DFT results

compound	space group	theory	remark	energy of mixing from RbCsAu4P2 and RbCsAg4P2 in the I-4m2 structure [meV/atom]
RbCsAg2Au2P2	C2	HSE06	doubtful: it includes the strain energy of another functional's geometry	-3.458